{"compound": "GaPS2Se2", "space_group": "C2", "system": "lattice fixed to that of InPS2Se2", "method": "r²SCAN+D3(BJ)", "remark": "without LO-TO splitting", "highest Γ-point phonon frequency [cm⁻¹]": 520}
{"compound": "B27 titanium monosilicide", "method": "GGA-PBEsol", "remark": "without LO-TO splitting", "highest Γ-point phonon frequency [cm⁻¹]": 465}